DFT results

Compound & System & Method & Remark & Average ICOHP per intact Si–N backbond prior to modification, for raised surface Si coordinated to 2 added F [eV] & Mean post-modification ICOHP of the unbroken back bonds to nitrogen for a lifted surface silicon atom bonded to 2 of the added fluorine atoms [eV] \\
\hline
originally pristine β-phase Si$_3$N$_4$(10$\bar{1}$0) surface that has adsorbed 6.8 HF per square nanometer & cell area 1.32 nm² & r2SCAN+rVV10 & a rebuilt layer, which a real surface needn't reach; from a provisional projection & -8.42 & -8.32 \\